Computed values

The (110) surface plane of Cu₅Ag (#123) (5.6 Å slab) was studied in HSE, where its computed bandgap energy equals 0.0 eV. AgNi₂La₂ (#127) was studied in SevenNet-0 (machine-learned potential), where its V/N equals 22 Å³ per atom. A neutral barium vacancy (V_Ba) (3-fold site) in AgSrBa₂ (#160) (28-atom supercell, referenced to the pure elements) was studied in MACE-MPA-0 (machine-learned potential), where its defect formation energy equals 0.9 eV. Within rev-vdW-DF2, Sn₄Ir₃ (#166) (remark: doubtful: it includes the strain energy of another functional's geometry) is found to have a formation energy of 0.0 eV atom⁻¹. The (001) surface plane of AlAuMgCa (#12) (22.7 Å slab) was studied in HSE, where its computed bandgap energy equals 0.0 eV. Within GGA-PBEsol, CuPt₃Sc₃Ge₂ (#189) (remark: without LO-TO splitting) is found to have a highest-frequency Γ mode without LO–TO splitting of 277 cm-1. Within GGA-PBEsol, ErKTe₂ (#166) (remark: doubtful) is found to have a DOS near E_F (about ±0.2 eV) of 2.183 states/eV per atom. Antimony substituting for sulfur (Sb_S) in InHS (#2) (1 of 8 replaced) was studied in DD-PBE0, where its computed largest energy gap near the Fermi level equals 1.196 eV, its computed energy gap between occupied and unoccupied states equals 0.787 eV, its total spin moment per cell equals 1 μ_B and its maximum spin magnetic moment on a single atom equals 0.255 μ_B.